Calculated properties

## ZnPbSe<sub>2</sub> (P6<sub>3</sub>mc)
r2SCAN+rVV10 results
formation energy: -0.63 eV per atom